rSCAN run on Bi2Te2Se, sheet, two layers, turned 180°, Te over Te finished: CBM depth below vacuum = 4.47 eV
LDA run on WSeTe, sheet, two layers, turned 180°, Se over a hollow (remark: doubtful) finished: CBM depth below vacuum = 3.45 eV
optB88-vdW run on MoS2, sheet, two layers, turned 180°, S over Mo finished: CBM depth below vacuum = 4.48 eV
PBE+D3(BJ) run on Ga2SSe, ultrathin sheet (remark: doubtful) finished: CBM depth below vacuum = 3.70 eV
vdW-DF run on molybdenum diselenide, ultrathin sheet, two layers, parallel, Se over Mo (remark: doubtful) finished: CBM depth below vacuum = 4.10 eV
LDA run on PtSSe, ultrathin sheet (remark: doubtful) finished: CBM depth below vacuum = 5.10 eV
r²SCAN run on cadmium iodide, ultrathin sheet, two layers, turned 180°, I over a deeper I finished: CBM depth below vacuum = 3.83 eV
r²SCAN run on lead selenide, ultrathin sheet (remark: doubtful) finished: CBM depth below vacuum = 4.30 eV